Computed values

## HfTi₃Au₄ in No. 42
GGA-PBEsol results
ΔH_mix relative to TiAu (Pmma) and HfAu (Pmma): 3.039 meV/atom
Poisson's ratio (Hill): 0.345
vL (polycrystal): 3.954 km s⁻¹
polycrystalline shear wave velocity: 1.921 km s⁻¹
Debye characteristic temperature from elastic data: 249.9 K

## HfTiAu₂ in No. 12
LDA results
remark: doubtful: it includes the strain energy of another functional's geometry
ΔH_mix relative to TiAu (Pmma) and HfAu (Pmma): 5.338 meV/atom